r2SCAN run on Sn_Ga + H near the interface of amorphous Al2O3 on amorphous InGaZnO4, 0.6 Å into the amorphous InGaZnO4 from interface 1 (remark: one site in one model; not checked against measurements) finished: passivation reaction energy referenced to H2 molecules, with the Fermi level at mid-gap of amorphous InGaZnO4 (negative = exothermic) = -1.61 eV
HSE06 run on Sn on In's site with added H near the interface of amorphous Al2O3 on bixbyite In2O3(001), 3.7 Å into the bixbyite In2O3 from interface 1 (remark: one site in one model; not checked against measurements) finished: passivation reaction energy E_r w.r.t. molecular H2, with the Fermi level midway between the VBM and CBM of In2O3 in the bixbyite structure (negative values exothermic) = -1.00 eV